DFT results

Within r2SCAN with spin–orbit coupling, Ba$_{6}$N$_{3}$HBr$_{2}$ in P$\bar{3}$m1 is found to have a spin-splitting energy ΔE (VB) of 0.00 meV, an α (VB spin splitting) of 0.00 eV Å, a conduction band spin-splitting energy of 0.00 meV and a linear spin-splitting coefficient of the conduction band of 0.00 eV Å. Within r2SCAN+rVV10, Ba$_{6}$As$_{2}$PTe in P2$_{1}$/c is found to have a barium 5d density of states at the Fermi energy per eV per barium atom of 0.35, an arsenic 4s density of states at the Fermi energy per eV per arsenic atom of 0.009, an arsenic 4p density of states at the Fermi energy per eV per arsenic atom of 0.070, a phosphorus 3p density of states at the Fermi energy per eV per phosphorus atom of 0.094, a tellurium 5s density of states at the Fermi energy per eV per tellurium atom of 0.011 and a tellurium 5p density of states at the Fermi energy per eV per tellurium atom of 0.062. Within r2SCAN, Zn$_{6}$NbHf in P4/mmm is found to have an unscreened Drude plasma energy of 4.21 eV, a minimum unscreened plasma energy over polarizations of 3.83 eV, a lowest bulk plasmon energy of 14.88 eV, a plasmonic figure of merit −ε′/ε″ at 633 nm of 0.02, a solar absorptance at zero transmittance of 47 % and a luminous transmittance T$_{lum}$ for a 10 nm thin film of 37 %. ZnNaAsS$_{3}$ in P2$_{1}$/m was studied in r2SCAN+rVV10 shifted to the HSE06 gap, where its refractive index at 589 nm nearly parallel to a* equals 2.56, its n at 589 nm along the indicatrix axis 4° from the crystallographic c axis equals 3.20 and its index of refraction for b-polarized light (589 nm) equals 3.31.